DFT results

Crystal	Space group	Method	Remark	Result	expt.
CuHf3V8O24	P-1	HSE06	-	calculated smallest direct band-gap energy Eg,dir 2.43 eV; calculated density 4.92 g/cc	-
Ba2Sb	I4/mmm	r²SCAN+rVV10	the magnetic order is undecided	magnetization M 0.00 μB/atom	-
wolframite-type iron tungstate	-	r2SCAN	-	saturation magnetic polarisation Js 0.00 T; lowest energy among non-FM spin configurations, referenced to FM -18 meV per magnetic atom	-
CaRh2Si2(001) surface	I4/mmm	r2SCAN	-	work function 2.42 eV	-
cuprite cuprous oxide	-	r2SCAN	-	high-frequency dielectric constant ε∞ (r2SCAN) 8.31	electronic permittivity = 6.46
gadolinium tantalate	C2/c	HSE06, on the structure from r²SCAN, of the electrons alone, at long wavelengths	-	optical anisotropy Δn 0.101; optical refractive index 2.040	-
Na3Li8CuAl12O24	P1	HSE06	-	calculated band-gap energy 3.29 eV	-
Cu2CdSiSe4(010) surface	Pmn21	r2SCAN	-	IP 5.08 eV	-
In4SbSe3	I4/mmm	r²SCAN+rVV10	-	calculated band-gap energy 0.00 eV	-
MgBeF4(01-12) surface	P3121	r²SCAN+rVV10	-	surface energy γ 0.46 J/m²	-
Co5Ni2Pt5	P21/m	r2SCAN	-	incompressibility 217 GPa	-
Ti4Pt2C2N	P-3m1	PBEsol	-	formation energy per atom -1.07 eV/atom	-